HSE06+D3(BJ)//r²SCAN+rVV10 run on a 2-atom Zn cluster on bare AlN(10-10), unreacted with the surface (remark: the same calculation in r2SCAN+rVV10 missed its lab check; the heaped form may be barely stable, or a saddle) finished: energy of the heaped or upright form less the flat-lying form = 0.47 eV
RPBE ΔSCF on r²SCAN+rVV10 geometries run on clean Rh(111) surface, Cl atom (in AlCl2; bonded to Al) of reacted AlCl3 (split into AlCl2 (on Rh) and Cl (on Rh)), at a coverage of 1.01/nm² (remark: its lab check passed, but had no case like this; other products may be lower) finished: core-level Cl 2p3/2 binding energy (from the Fermi level, calibrated to one measured line) = 198.48 eV
PBEsol (partly with r²SCAN force constants) + T-matrix and Boltzmann transport run on indium gallium zinc oxide (ZnInGaO4) (R3m), Zr_In center, ordered structure, charge state +1, phonon-carrier scattering neglected, defect concentration 1×10²⁰ cm⁻³, directionally averaged (remark: the same calculation in r2SCAN missed its lab check on dopants that give free carriers; the defect's scattering is probably a little low; the change in the bonds probably reaches beyond the atoms calculated; the real, disordered material conducts heat much less well; probably a little high, from the phonon mesh) finished: reduction of the lattice thermal conductivity at 300 K = 4.7 %, added thermal resistivity at 300 K = 2.1 m K/kW
r2SCAN run on c-silicon, Pt_Si-F_i, charge +1, Cs but nearly C3v symmetry, local vibrational mode: the only one found about its light atoms, mainly a stretch of Si-F (remark: further local modes may be missing) finished: harmonic wavenumber = 792 cm-1, harmonic wavenumber (64-site cell, one k-point) = 810 cm-1, harmonic wavenumber (³⁰Si in place of ²⁸Si at a Si 1.63 Å from the defect's F) = 782 cm-1